{"compound": "CoCl2 (cobalt chloride)", "system": "freestanding sheet, both in-plane lattice constants changed by +2.4%", "method": "HSE06", "electron affinity [eV]": 4.08}
{"compound": "GeSb2Se4", "system": "freestanding sheet", "method": "LDA", "remark": "doubtful", "electron affinity [eV]": 4.80}
{"compound": "Bi2Te2Se", "system": "freestanding sheet", "method": "PBE+D3(BJ)", "remark": "doubtful", "electron affinity [eV]": 4.90}
{"compound": "GeBi2Se2Te2", "system": "freestanding sheet", "method": "HSE06@PBE", "remark": "doubtful", "electron affinity [eV]": 5.43}